Calculated properties

| compound | space group | functional | formation enthalpy [eV/atom] |
|---|---|---|---|
| Ba2BiF | R-3m | DFT-r2SCAN | -2.03 |
| Co₂MnIn | Fm3̄m | DFT-r2SCAN | 0.03 |
| CaLa₂Al | Cmcm | DFT-r2SCAN | -0.06 |
| CdTlAs | Pnma | r²SCAN+rVV10 | -0.13 |
| NaTmF₄ | Pmn2₁ | DFT-r2SCAN | -4.04 |
| VMnFe₄Si₂ | I4₁/amd | DFT-PBE | -0.42 |
| Ra(N₃)₂ | P2₁/m | DFT-r2SCAN | -0.20 |
| Li₇Rh | P4/mmm | DFT-r2SCAN | -0.01 |
| Bi₂MgFeO₆ | R3 | r²SCAN+U | -1.68 |
| SrThF6 | P-6 | PBE0 | -4.27 |
| CaLu2HfO6 | P-1 | DFT-r2SCAN | -3.65 |
| Li₂FeH₇ | Fmm2 | DFT-r2SCAN | -0.09 |